First-principles data

Within PBEsol, Ag2MnSiS3Se (Cm, No. 8) is found to have an enthalpy of formation of -0.37 eV per atom.